Computed values

MgCd7Se3Te5 in Cm | r²SCAN | lattice parameter along the a axis: 14.74 Å | b-axis length: 9.008 Å | c: 7.817 Å